Computed values

Nb3Pt/Si (001) by r²SCAN with HSE06 band edges (remark: this method failed its lab check) → electron barrier height 0.36 eV, hole barrier height 0.76 eV
Rh (001)/Ga2O3 (01−12) (corundum type) stack by r²SCAN+rVV10 → interlayer distance at the interface 1.73 Å
SnSe2 monolayer/Cr (110) interface by r²SCAN+rVV10 (remark: the sheet didn't stay whole) → unrelaxed separation energy per unit area 6.308 J/m², equilibrium interlayer distance deq 1.868 Å, work function Φ of the contact 5.011 eV, vacuum level change (sheet-covered minus bare surface) 0.534 eV
film of orthorhombic PdGe (111) on cubic ThO2 (111) by r²SCAN+rVV10 with HSE06 band edges (remark: this method failed a lab check: a barrier's change between two metals on one substrate) → electron barrier height 2.80 eV, hole barrier height 3.23 eV